amorphous Ga$_{2}$O$_{3}$, Ga atom (bonded to 4 O; to 5 O without the defect; 3.89 Å from the defect) at interstitial H (charge -1; as H on metal; nearest metals Ga at 1.6 Å, Ga at 2.3 Å, Ga at 2.6 Å, Ga at 2.7 Å and Ga at 3.1 Å) | r2SCAN meta-GGA (remark: not checked against measurements; a learned potential made the glass; usually not the lowest form at this charge; includes a lasting rearrangement of the glass; without the cell's charged background, about 0.2 eV higher per unit of positive charge; with the core hole its sign may differ) | initial-state Ga 1s core-level shift (CLS) from the mean Ga binding energy in the defect-free film: 0.31 eV | initial-state chemical shift of the Ga 1s XPS binding energy from the same atom's defect-free value: 0.01 eV
amorphous InGaZnO4, Ga atom (bonded to 4 O; 2.98 Å from the defect) at an O vacancy holding two H (charge +2; as one H on metal and a hydroxyl; the missing O was bonded to 2 Ga and 1 Zn; nearest metals Ga at 1.8 Å, Ga at 1.9 Å, Zn at 2.5 Å, Zn at 3.9 Å and Ga at 3.9 Å) | r2SCAN meta-GGA (remark: not checked against measurements; a learned potential made the glass; without the cell's charged background, about 0.2 eV higher per unit of positive charge; with the core hole its sign may differ) | initial-state Ga 1s core-level shift (CLS) from the mean Ga binding energy in the defect-free film: -0.07 eV | initial-state chemical shift of the Ga 1s XPS binding energy from the same atom's defect-free value: 0.24 eV